| compound | space group | case | method | remark | result |
|---|---|---|---|---|---|
| Zr3RhPd2Al3 | P-62m | - | BEEF-vdW | - | D(E) averaged from about 0.2 eV below to about 0.2 eV above EF 0.672 states/eV per atom |
| NiAl12 | Im-3 | - | HSE06 | doubtful: it includes the strain energy of another functional's geometry | enthalpy of formation -0.05 eV/atom |
| V2WMoS8 | P3m1 | neutral V interstitial, 36-atom cell | r2SCAN+D3(BJ) | doubtful | D(E) averaged from about 0.4 eV below to about 0.4 eV above EF 0.361 states/eV per atom; spin polarisation near the Fermi level -1.67 %; total spin moment ms of the cell 4.592 μB; highest spin magnetic moment among all atomic sites 2.025 μB |
| TaWSSe3 | P-3m1 | neutral W-on-Ta antisite, 36-atom cell | rVV10 | - | D(E) averaged from about 0.4 eV below to about 0.4 eV above EF 0.341 states/eV per atom |
| GaB4P5 | R3m | - | HSE06 | - | D(E) averaged from about 0.4 eV below to about 0.4 eV above EF 0.034 states/eV per atom |
| VMo2NbSe8 | P-6m2 | - | rVV10 | doubtful | D(E) averaged from about 0.4 eV below to about 0.4 eV above EF 0.360 states/eV per atom; spin polarisation near the Fermi level -12.07 % |
| CaLaCuTe3 | P21/m | (010) face, d_slab = 6.4 Å | r2SCAN+rVV10 | - | IP 4.19 eV |
| MgIr2Zn6 | R-3m | (11-20) surface, 3.6 Å film | r2SCAN | - | average distance from each atom to its closest neighbor 2.520 Å; film thickness (nucleus to nucleus) 2.530 Å; min. internuclear distance 2.501 Å |